Calculated properties

We ran Stillinger-Weber (force field) on Cd4S3Se (Cm) (-1.5% biaxial strain in the (001) plane) and found that its mean atomic volume is 25.0 Å^3/atom.
We ran PET-OMAD-S+D3(BJ) (machine-learned potential) on HgMg2SeTe2 (P3m1) (-1.2% biaxial strain in the (0001) plane) and found that its mean atomic volume is 29.8 Å^3/atom.